DFT results

a-InGaZnO₄ model prepared by cooling at 270 K/ps, O atom (bonded to 1 Ga and 2 Zn; 2.02 Å from the defect) at interstitial H (charge +1; as a hydroxyl; nearest metals Zn at 2.6 Å, Ga at 2.7 Å, In at 2.7 Å, Zn at 2.7 Å and Zn at 2.8 Å) | LAK on r2SCAN geometries (remark: such values missed their lab check; a learned potential made the glass) | ¹⁷O quadrupole coupling C_Q (eQV_zz/h): 4.33 MHz